DFT results

At the rev-vdW-DF2 level, the surface reaction CCF3_ads → CCF2_ads + F_ads on single-crystal Ir(100) (remark: not checked against measurements) shows a reaction energy at infinite separation of the adsorbed species of 0.27 eV.
At the rev-vdW-DF2//r2SCAN+rVV10 level, the reaction O-H* + O-Mn(C5H5)* → (O)2Mn* + CpH (later ligand exchange; following O-H* + MnCp2 → O-Mn(C5H5)* + CpH; the grafted Mn is bonded to one O and one OH of the surface) on a-SiO2 surface, OH coverage 4.1 nm⁻² (1.45 nm² slab cell) (remark: not checked against measurements; one patch of a glass that a learned potential made) shows an energy change of reaction, final state = separated products of 1.07 eV, a pre-desorption reaction energy (to adsorbed products) of -0.05 eV and a desorption energy of the gaseous product of 1.12 eV.
According to rev-vdW-DF2, the reaction OH* → H* + O* on Al/Cu-terminated θ-CuAl2(101) (remark: not checked against measurements) has a reaction energy at infinite separation of the adsorbed species of -0.72 eV.
According to optB88-vdW//rev-vdW-DF2, SiIOH* → SiOH* + I* on the Mo/Si-terminated (110) surface of tetragonal MoSi2 (remark: not checked against measurements) has a reaction energy at infinite separation of the adsorbed species of -0.20 eV.
According to ωB97M-V//r2SCAN+rVV10, the reaction H2(g) + Cl* → H* + HCl(g) (exchange with a surface group; the molecule's H atom bonds to the surface group's Cl atom, and the rest of the molecule stays on the surface) at a surface In atom on otherwise clean InP(110) (a neighbouring P bears H, 1.47 nm² cell) (remark: not checked against measurements) has a reaction energy with both reactants and products at infinite separation of 1.19 eV.
At the optB88-vdW//rev-vdW-DF2 level, AlI* + H* → HI* + Al* on Ni2Al3(10-11) (Al termination) (remark: this method puts whole depositions too far uphill) shows a reaction energy at infinite separation of the adsorbed species of 1.83 eV.
At the r2SCAN+rVV10 level, the reaction Si-O + H2S → Si-SH + H-O of one molecule with one Si-O bond in Si22C22O33H66 supercell representing low-k OSG (SiCOH) with one terminal methyl per Si (cleavage of one 1.65 Å bond chosen for a low-lying product, between an attacked Si bonded to 3 O and 1 C and a leaving O bridging 2 Si at an angle of 128°) (remark: this method missed its lab check on reaction energies; the glass is a bond-switching model) shows a ΔE_rxn (vs. free molecule + empty glass, negative = favourable) of 0.05 eV.
At the RPBE//r2SCAN+rVV10 level, the etch step (*Si)2(*SiH)GeH → the surface without it + GeH2(g) (GeH2 leaving, with its neighbour's H) on H-covered Si0.5Ge0.5(100) surface (2×1, 1 H on each dimer atom) (at the Ge that starts bonded to H at 1.54, Si at 2.40, Si at 2.41 and Si at 2.44 Å, whose 2.41 Å bond breaks, whose 2.40 Å bond breaks, whose 2.44 Å bond breaks, 1.22 nm² cell) (remark: r2SCAN+rVV10 missed its lab check on desorption; for the first to leave a perfect terrace; one random arrangement of the alloy; other bonds change too) shows a reaction energy E_rxn with the separated products as the final state of 4.41 eV.
At the RPBE//rev-vdW-DF2 level, the formation of COOH* and H* from HCOOH* on the Rh(111) slab with Cp preadsorbed at a surface density of 1.9 nm⁻² (simulation cell of 1.57 nm² in the surface plane) (remark: not checked against measurements; an adsorbed state may be short-lived) shows a reaction energy at infinite separation of the adsorbed species of -0.36 eV.
At the r2SCAN+rVV10//rev-vdW-DF2 level, the reaction CH3CH(CH3)O* → CH3C(CH3)O* + H* on Pt(111) (remark: not checked against measurements) shows a reaction energy at infinite separation of the adsorbed species of -0.42 eV.
At the rev-vdW-DF2 level, the reaction Al(CH3CH(CH2)CH3)3I* + ZrI3* → Al(CH3CH(CH2)CH3)2I* + Zr(CH3CH(CH2)CH3)I3* on Al-terminated D023-ZrAl3(110) (remark: this method puts whole depositions too far uphill; an adsorbate has partly split) shows a reaction energy at infinite separation of the adsorbed species of -0.51 eV.
According to r2SCAN+rVV10//rev-vdW-DF2, the reaction NiCl* + H* → Ni* + HCl* on Ni/Si-terminated NiSi(010) (axes b < a < c) (remark: this method puts whole depositions too far uphill) has a reaction energy at infinite separation of the adsorbed species of 1.63 eV.